r2SCAN+SOC gives Sr3P4 (Fdd2) (remark: The undoped crystal's own electrons and holes change the coefficient by 10 μV/K or more up to 10¹⁸ per cm³ at 900 K, and the second set's often at heavier doping and lower temperature too. Those values hang on the gap, and on giving electrons and holes the same relaxation time. r2SCAN usually makes a gap too narrow. HSE06 gives these bands a gap of 1.49 eV) an intrinsic Seebeck coefficient at 600 K with DOS scattering of -843 μV/K and an intrinsic Seebeck coefficient at 900 K with DOS scattering of -562 μV/K.

PBEsol+SOC predicts that ordered W0.5Mo0.5 (Fd-3m) has a TCR at 300 K of 0.38 % per K, a ρ(77 K) of 0.84 uOhm cm, an electrical resistivity ρ at 300 K of a 8 nm wire oriented along the most favourable of the three axes of 19 uOhm cm, a current-weighted average electron MFP ⟨ℓ⟩ at 300 K of 14 nm, a Drude lifetime τD at T = 300 K of 14 fs and an electron thermal conductivity ke at 300 K (WF law) of 100 W/m·K.

r²SCAN predicts that NaKGeO3 (Pna21) (remark: signs depend on the cell's orientation) has a piezoelectric coefficient d15 of -6.9 pC/N, a piezoelectric coefficient d24 of 2.8 pC/N, a piezoelectric coefficient d31 of 1.4 pC/N, a piezoelectric coefficient d32 of 7.0 pC/N and a piezoelectric coefficient d33 of -17.3 pC/N.

r2SCAN+rVV10 gives NbSe3 (P21/m) a phonon free energy Fph(50 K) of 31 meV per atom, a phonon free energy Fph(100 K) of 28 meV per atom, a phonon free energy Fph(200 K) of 9 meV per atom, a phonon free energy Fph(298 K) of -20 meV per atom, a phonon free energy Fph(600 K) of -152 meV per atom and a phonon free energy Fph(1000 K) of -387 meV per atom.

r²SCAN gives CdBeGe2As4 (I-4) a position of the strongest Raman peak of 181 cm⁻¹, a percentage share of the strongest Raman line in the spectrum's area of 25, a Raman scattering efficiency S of the strongest mode of 16000 ×10⁻⁹ per cm per sr, a combined scattering efficiency of all Raman-active modes of 62000 ×10⁻⁹ per cm per sr and a directionally averaged high-frequency permittivity of 13.04.

r²SCAN gives Zr3C2O (C2/m) a Tc with μ* = 0.10 of 1.9 K and a Tc with μ* = 0.16 of 0.31 K.

r²SCAN gives ScYO3 (P63cm) a largest component of the Pockels tensor of 1.67 pm/V, a largest EO figure of merit n³r of 13.9 pm/V and a maximum n³r/ε with ε along the applied field of 0.74 pm/V.

r²SCAN gives InSbSe (Cm) (remark: signs depend on the cell's orientation) a frequency-doubling coefficient d33 of 115 pm/V, a frequency-doubling coefficient d31 of 54.6 pm/V, a frequency-doubling coefficient d11 of 50.3 pm/V, a frequency-doubling coefficient d13 of -22.0 pm/V, a frequency-doubling coefficient d32 of 11.9 pm/V and a frequency-doubling coefficient d12 of -0.47 pm/V.

r2SCAN+rVV10 predicts that Mg3In2Se6 (R3) has a phonon cut-off frequency ν_max of 348 cm⁻¹, a highest zone-centre LO frequency of 341 cm⁻¹, an arithmetic mean of the phonon frequencies of 166 cm⁻¹, a first-moment Debye temperature of 318 K, a max. phononic bandgap width of 32 cm⁻¹ and an E_ZPE of 30.8 meV per atom.

r2SCAN+rVV10 gives TiS2 (R-3m) (remark: has imaginary modes) a maximum imaginary frequency in the phonon spectrum (given as negative) of -38 cm⁻¹.

r2SCAN+rVV10 gives PbBi2Po2S2 (R-3m) (at 300 K) an upper cut-off frequency enclosing 50% of the integrated spectral thermal conductivity κ(ω) for 100 nm grains of 30 cm⁻¹ and an upper cut-off frequency enclosing 90% of the integrated spectral thermal conductivity κ(ω) for 100 nm grains of 97 cm⁻¹.

r2SCAN+rVV10 predicts that GaKCl4 (Pnna) (at 300 K) has a phonon thermal conductivity in the a direction inside one 100 nm grain of 0.55 W/m·K, a κL along b in a single 100 nm grain of 0.50 W/m·K and a lattice thermal conductivity κL of an individual 100 nm crystallite along the c axis of 0.37 W/m·K.